Simulation summary

monoclinic Ta2PtSe2S4 [C2/m] / r2SCAN+rVV10 / imaginary part of the dielectric constant due to interband transitions at 3 eV 8.1 / imaginary part of the dielectric constant due to interband transitions at 5 eV 11
Ba2SnTe3 [P-3m1] / r2SCAN+rVV10 shifted to the HSE06 gap / long-wavelength refractive index 2.88 / clamped-ion dielectric permittivity ε(∞) 8.32 / refractive index n (λ = 589 nm) 3.45 / Δn (long-wavelength limit) 0.119 / birefringence Δn at 589 nm 0.220 / photon energy hν at the 1 per micron onset of direct absorption 2.20 eV
monoclinic Mg5NpN5 [C2/m] / r2SCAN meta-GGA / size of the spin moment per neptunium atom with spin-orbit interaction included 1.07 μ_B
orthorhombic SrZnOSe [P212121] / r2SCAN meta-GGA / avg. Bader charge (Sr) 1.56 e / avg. Bader charge (Zn) 1.01 e / avg. Bader charge (O) -1.38 e / avg. Bader charge (Se) -1.19 e
orthorhombic K2LiGaSb2 [Ibam] / r2SCAN+rVV10 / absolute value of the nuclear quadrupole coupling constant of lithium 0.070 MHz / position of the highest-frequency peak in the lithium NQR spectrum 0.039 MHz / Ga-site Vzz 1.31 ×10²¹ V/m² / quadrupole asymmetry parameter for gallium 0.32 / absolute value of the nuclear quadrupole coupling constant of gallium 5.41 MHz / position of the highest-frequency peak in the gallium NQR spectrum 2.75 MHz
tetragonal Ca2Cu3ZnGa4 [P-4m2] / r2SCAN meta-GGA / Cu 3d electron count per atom (filled states) 9.7 / occupied Cu 3d band center relative to the Fermi level -3.32 eV / Zn 3d electron count per atom (filled states) 9.9 / occupied Zn 3d band center relative to the Fermi level -7.52 eV / Ga 4s electron count per atom (filled states) 1.4 / occupied Ga 4s band center relative to the Fermi level -6.34 eV
monoclinic Zr2PtAu [P21/m] / r2SCAN meta-GGA / real part of the dielectric function at 633 nm -0.65 / ε″(633 nm) 18
orthorhombic CuAuSn2Se4 [Fmm2] / r2SCAN+rVV10 / free-carrier plasma frequency 2.74 eV / rms Fermi velocity ⟨v_F²⟩^(1/2) 3.83 ×10⁵ m/s / resistivity–mean free path product (ρλ) 30.0 ×10⁻¹⁶ Ω m² / smallest intraband plasma frequency 1.92 eV / plasma frequency along the direction where it is highest 3.87 eV / ρλ product along the best axis 18.0 ×10⁻¹⁶ Ω m²
Hf3ZrSe8 [R-3m] / r2SCAN+rVV10 / me* (DOS) 1.1 m_e / Nc at room temperature 2.9e+19 per cm³ / spacing of the two lowest CBs 0.00 eV / mh* 0.37 m_e / hole DOS mass mdh 0.92 m_e / NV (300 K) 2.2e+19 per cm³
Cs2Li2NiF6 [C2/m] / r2SCAN+U / ⟨V_Bader⟩(Cs) 29.4 Å³ / ⟨V_Bader⟩(Li) 3.0 Å³ / ⟨V_Bader⟩(Ni) 9.4 Å³ / ⟨V_Bader⟩(F) 14.8 Å³
C15H14O6 [P21] / r2SCAN+rVV10 / effective mass of electrons 9.30 m_e
tetragonal BeCN2 [I-42d] / HSE06 hybrid DFT / calculated smallest valence-to-conduction band separation at the same k-point 5.85 eV / calculated electronic band gap Eg with SOC included 5.80 eV